First-principles data

DLPNO-CCSD(T)/CBS//B3LYP-D4 plus ωB97M-V/SMD solvation predicts that the aqueous reaction H2O + Si(OH)3(Si(GeH3)2(SiH3)) → Si(OH)4 + SiH(GeH3)2(SiH3) (undissociated molecules at 1 mol/L in pure water, no explicit solvent) (remark: checked against only a few measurements) has a change in Gibbs energy on reaction at 25 °C of -112.3 kJ/mol.
ωB97M-V/C-PCM//B3LYP-D4 predicts that the aqueous-phase reaction of Si(CH$_3$)$_2$(CH$_2$Cl)(OSiH$_3$) with H$_3$PO$_4$ to form Si(CH$_3$)$_2$(CH$_2$Cl)(OP(O)(OH)$_2$) and SiH$_3$(OH) (1 M undissociated species in pure water, implicit solvent only) (remark: checked against only a few measurements) has a change in Gibbs energy on reaction at 25 °C of 6.6 kJ/mol.
PBE0-D3(BJ)/SMD//B3LYP-D4 predicts that the process HF + Si(OH)$_3$(SiH$_2$PH$_2$) → SiF(OH)$_3$ + SiH$_3$(PH$_2$) in the aqueous phase (1 M undissociated species in pure water, implicit solvent only) (remark: checked against only a few measurements; the continuum hydrates HF too weakly) has a change in Gibbs energy on reaction at 25 °C of -139.3 kJ/mol.
DLPNO-CCSD(T)/CBS//B3LYP-D4 plus ωB97M-V/SMD solvation gives the aqueous reaction H2O + C2H8O2Si2 (SMILES O[Si]1(O)C[SiH2]C1) → Si(OH)3(CH2SiH2CH3) (1 M undissociated species in pure water, implicit solvent only) (remark: checked against only a few measurements) a change in Gibbs energy on reaction at 25 °C of -150.7 kJ/mol.
LC-ωPBE-D3(BJ)/SMD//B3LYP-D4 predicts that the process H$_2$O + Si(SiH$_3$)$_3$(NHSiH$_3$) → SiH$_3$(NH$_2$) + Si(OH)(SiH$_3$)$_3$ in the aqueous phase (1 M undissociated species in pure water, implicit solvent only) (remark: checked against only a few measurements) has a change in Gibbs energy on reaction at 25 °C of -19.9 kJ/mol.
PBE0-D3(BJ)/SMD//B3LYP-D4 gives the aqueous reaction H2O2 + H16GeO2Si9 (SMILES [OH][Ge]1([OH])[SiH]2[SiH2][SiH]3[SiH2][SiH]([SiH2]2)[SiH2][SiH]1[SiH2]3) → H2O + H16GeO3Si9 (SMILES [OH][Ge]1([OH])[O][SiH]2[SiH2][SiH]3[SiH2][SiH]([SiH2]2)[SiH2][SiH]1[SiH2]3) (1 M undissociated species in pure water, implicit solvent only) (remark: checked against only a few measurements) a change in Gibbs energy on reaction at 25 °C of -410.4 kJ/mol.
PBE0-D3(BJ)/SMD//B3LYP-D4 predicts that the aqueous reaction H2O2 + H16GeOSi9 (SMILES O[Si]12[SiH2][SiH]3[SiH2][SiH]([SiH2][SiH]([SiH2]3)[GeH2]1)[SiH2]2) → H2O + H16GeO2Si9 (SMILES O[Si]12[O][GeH2][SiH]3[SiH2][SiH]([SiH2][SiH]([SiH2]3)[SiH2]1)[SiH2]2) (1 M undissociated species in pure water, implicit solvent only) (remark: checked against only a few measurements) has a change in Gibbs energy on reaction at 25 °C of -403.5 kJ/mol.
r2SCAN-D4/SMD//B3LYP-D4 gives the process Br$_2$ + Al(OH)$_2$(NH$_2$)(H$_2$O) → NH$_2$Br + AlBr(OH)$_2$(H$_2$O) in the aqueous phase (1 M undissociated species in pure water, implicit solvent only) (remark: checked against only a few measurements) a change in Gibbs energy on reaction at 25 °C of 34.9 kJ/mol.
PBE0-D3(BJ)/SMD//B3LYP-D4 gives the process HOCl + GeH(OH)$_2$(GeH$_3$) → HCl + GeH(OH)$_2$(OGeH$_3$) in the aqueous phase (1 M undissociated species in pure water, implicit solvent only) (remark: checked against only a few measurements) a change in Gibbs energy on reaction at 25 °C of -273.6 kJ/mol.
ωB97M-V/C-PCM//B3LYP-D4 predicts that the process NH$_2$OH + SiH$_2$(OH)(GeH$_3$) → SiH$_2$(OH)(ONH$_2$) + GeH$_4$ in the aqueous phase (1 M undissociated species in pure water, implicit solvent only) (remark: checked against only a few measurements) has a change in Gibbs energy on reaction at 25 °C of -92.3 kJ/mol.
ωB97M-V/C-PCM//B3LYP-D4 predicts that the process Br$_2$ + SiH(OSiH$_3$)$_3$ → HBr + SiBr(OSiH$_3$)$_3$ in the aqueous phase (1 M undissociated species in pure water, implicit solvent only) (remark: checked against only a few measurements) has a change in Gibbs energy on reaction at 25 °C of -198.0 kJ/mol.
DLPNO-CCSD(T)/CBS//B3LYP-D4 plus ωB97M-V/SMD solvation gives the process HOCl + SiH(OH)(SiH$_3$)$_2$ → HCl + SiH(OH)(SiH$_3$)(OSiH$_3$) in the aqueous phase (1 M undissociated species in pure water, implicit solvent only) (remark: checked against only a few measurements) a change in Gibbs energy on reaction at 25 °C of -446.0 kJ/mol.
r2SCAN-D4/SMD//B3LYP-D4 gives the process SiF$_3$(PH$_2$) + H$_2$O → SiF$_3$(OH) + PH$_3$ in the aqueous phase (1 M undissociated species in pure water, implicit solvent only) (remark: checked against only a few measurements) a change in Gibbs energy on reaction at 25 °C of -90.5 kJ/mol.
DLPNO-CCSD(T)/CBS//B3LYP-D4 plus ωB97M-V/SMD solvation gives the process Si(CH$_3$)$_2$(OSiH$_3$)(CH$_2$CH$_2$CF$_3$) + HF → SiF(CH$_3$)$_2$(CH$_2$CH$_2$CF$_3$) + SiH$_3$(OH) in the aqueous phase (1 M undissociated species in pure water, implicit solvent only) (remark: checked against only a few measurements; the continuum hydrates HF too weakly) a change in Gibbs energy on reaction at 25 °C of -30.6 kJ/mol.
ωB97M-V/C-PCM//B3LYP-D4 predicts that the aqueous reaction CH3C(O)OOH + [SiF3(BH3)]⁻ → CH3COOH + [SiF3(OBH3)]⁻ (undissociated molecules at 1 mol/L in pure water, no explicit solvent) (remark: checked against only a few measurements) has a change in Gibbs energy on reaction at 25 °C of -447.3 kJ/mol.
r2SCAN-D4/SMD//B3LYP-D4 gives the aqueous reaction H2O + [SiF3(OAl(OH)3)]⁻ → SiF3(OH) + [Al(OH)4]⁻ (1 M undissociated species in pure water, implicit solvent only) (remark: checked against only a few measurements) a change in Gibbs energy on reaction at 25 °C of 41.4 kJ/mol.
ωB97M-V/C-PCM//B3LYP-D4 predicts that the aqueous reaction HOOCCOOH + Zr(OH)3(OZr(OH)3) → Zr(OH)3(OC(O)(C(O)(OH))) + Zr(OH)4 (undissociated molecules at 1 mol/L in pure water, no explicit solvent) (remark: checked against only a few measurements) has a change in Gibbs energy on reaction at 25 °C of 7.8 kJ/mol.
PBE0-D3(BJ)/SMD//B3LYP-D4 predicts that the process HCl + GeH(OH)(SiH$_3$)$_2$ → H$_2$O + GeHCl(SiH$_3$)$_2$ in the aqueous phase (1 M undissociated species in pure water, implicit solvent only) (remark: checked against only a few measurements) has a change in Gibbs energy on reaction at 25 °C of -61.7 kJ/mol.
PBE0-D3(BJ)/SMD//B3LYP-D4 predicts that the process Si(CH$_3$)$_2$(OSiH$_3$)(CH$_2$CH$_3$) + H$_2$O → Si(OH)(CH$_3$)$_2$(CH$_2$CH$_3$) + SiH$_3$(OH) in the aqueous phase (1 M undissociated species in pure water, implicit solvent only) (remark: checked against only a few measurements) has a change in Gibbs energy on reaction at 25 °C of 9.1 kJ/mol.
LC-ωPBE-D3(BJ)/SMD//B3LYP-D4 predicts that the process S(O)$_2$(OH)(OOH) + GeH$_4$ → H$_2$SO$_4$ + GeH$_3$(OH) in the aqueous phase (1 M undissociated species in pure water, implicit solvent only) (remark: checked against only a few measurements) has a change in Gibbs energy on reaction at 25 °C of -382.4 kJ/mol.
ωB97M-V/SMD//B3LYP-D4 predicts that the process NH$_2$OH + GeH$_3$(GeH$_3$) → GeH$_2$(GeH$_3$)(ONH$_2$) + H$_2$ in the aqueous phase (1 M undissociated species in pure water, implicit solvent only) (remark: checked against only a few measurements) has a change in Gibbs energy on reaction at 25 °C of 10.4 kJ/mol and a ΔE$_{rxn}$ (electronic) of 12.7 kJ/mol.